Q: What does GGA-PBE give for CaY6Li in No. 187?
A: The computed E_gap is 0.0 eV.

Q: What does GGA-PBEsol give for Ru2NiAl in No. 225 (at 6 GPa)?
A: The density of states within about 0.2 eV of the Fermi energy is 1.098 states/eV per atom and the mean magnitude of the group velocity on the Fermi surface is 2.837 10⁵ m/s.

Task: estimate the PET-OMat-S (machine-learned potential) result for HfTiN2 in Pmmn.
Answer: compression modulus 248 GPa

Task: estimate the PW91 result for SnSiO4 in Cmmm (-1.5% biaxial strain in the (001) plane, other dimensions held).
Answer: energy difference ΔE with respect to the unstrained lattice 7.252 meV atom⁻¹ and half-trace of the in-plane stress tensor (compression negative) -8.009 GPa

Q: What does GGA-PBE give for LiAlH4 in I41/a (-1% uniaxial strain along [001])?
A: The electron band mass is 0.48 m0.

Q: What does GGA-PBEsol give for InGaTe2 in No. 23 (-1.2% biaxial strain in the (001) plane)?
A: The lattice parameter a is 6.748 Å, the lattice parameter b is 8.009 Å, the lattice parameter c is 8.230 Å, the ρ_calc is 6.567 g/cm^3, the mean nearest-neighbour distance is 2.851 Å and the shortest bond length from In to its first coordination sphere is 2.804 Å.

Q: What does RPBE give for WVO4 in Cmmm?
A: The volume per atom is 11 Å³ per atom.

Q: What does SevenNet-0 (machine-learned potential) give for Ta2RuIrO8 in No. 65?
A: The lowest zone-center optical phonon frequency (negative if imaginary) is 16.77 cm-1.

Task: estimate the rigid-ion Morse (force field) result for TiSiO4 in No. 65 (-1.5% biaxial strain in the (001) plane).
Answer: energy difference ΔE with respect to the unstrained lattice 6.187 meV atom⁻¹ and half-trace of the in-plane stress tensor (compression negative) -7.265 GPa

Task: estimate the GGA-PBEsol result for Nb2CN in P3m1 (remark: doubtful).
Answer: mean magnitude of the group velocity on the Fermi surface 3.347 10⁵ m/s

Task: estimate the PET-MAD-S 1.6 (machine-learned potential) result for Hf2TiN3 in No. 71 (+3% biaxial strain in the (010) plane, other dimensions held).
Answer: energy difference ΔE with respect to the unstrained lattice 32.45 meV atom⁻¹ and half-trace of the in-plane stress tensor (compression negative) 14.31 GPa

Q: What does HSEsol give for Ga3AlAs4 in No. 156 (-1.5% uniaxial strain along [0001])?
A: The computed E_gap is 1.3 eV.
Measurements on Ga0.75Al0.25As (alloy, F-43m) find a band gap of 1.81 eV (film, 300 K, direct, reflectivity).

Task: estimate the GGA-PBEsol result for BaSrHf2O6 in No. 123.
Answer: lowest zone-center optical phonon frequency (negative if imaginary) 37.68 cm-1, average electronic part of the relative permittivity 4.581, n_avg (long-wavelength limit, mean over directions) 2.140 and birefringence (n_e − n_o) -0.001

Q: What does GGA-PBEsol give for BaAl2 in Fd-3m (remark: without LO-TO splitting)?
A: The highest phonon wavenumber at q = 0 (without LO–TO splitting) is 270 cm-1.

Task: estimate the GGA-PBEsol result for Ni5Pd3 in No. 139 (+0.5% biaxial strain in the (001) plane).
Answer: density of states within about 0.2 eV of the Fermi energy 1.698 states/eV per atom, spin polarization around the Fermi energy -79.23 % and largest atomic spin magnetic moment 0.813 Bohr magnetons

Q: What does GGA-PBE give for TiSi3O8 in No. 71?
A: The lattice parameter a is 5.552 Å, the lattice parameter b is 6.081 Å, the lattice parameter c is 6.196 Å, the ρ_calc is 4.129 g/cm^3 and the mean nearest-neighbour distance is 1.798 Å.

Q: What does EAM (force field) give for Ti3Pt2CuAl6 in No. 44?
A: The lowest zone-center optical phonon frequency (negative if imaginary) is 52.60 cm-1.

Q: What does HSE06 hybrid DFT give for Y2Ti2O5Se2 in No. 139 (at 4 GPa)?
A: The computed smallest direct gap is 1.201 eV.

Q: What does GGA-PBE give for CoCu in No. 187 (+2.25% biaxial strain in the (10-10) plane, other dimensions held)?
A: The density of states within about 0.2 eV of the Fermi energy is 0.872 states/eV per atom, the mean magnitude of the group velocity on the Fermi surface is 3.566 10⁵ m/s, the spin polarization around the Fermi energy is -62.97 % and the largest atomic spin magnetic moment is 1.748 Bohr magnetons.

Task: estimate the GGA-PBEsol result for TiO2 in No. 62 (+0.75% shear strain between [100] and [010]).
Answer: mean nearest-neighbour distance 1.824 Å, shortest bond length from Ti to its first coordination sphere 1.770 Å and longest Ti bond length in the first coordination shell 1.980 Å

Task: estimate the GGA-PBEsol result for FeCo2Ni4 in No. 166.
Answer: density of states within about 0.2 eV of the Fermi energy 1.092 states/eV per atom, spin polarization around the Fermi energy -67.42 % and largest atomic spin magnetic moment 2.409 Bohr magnetons

Task: estimate the TPSS result for Ta2NbMoC4 in C2/m (-0.75% biaxial strain in the (100) plane).
Answer: density of states within about 0.2 eV of the Fermi energy 0.317 states/eV per atom

Task: estimate the MACE-MPA-0 (machine-learned potential) result for ScInAl2N4 in No. 82.
Answer: lowest zone-center optical phonon frequency (negative if imaginary) 172.6 cm-1

Q: What does PET-OMAD-S (machine-learned potential) give for Ga5As2Sb3 in R3m?
A: The volume per atom is 26 Å³ per atom.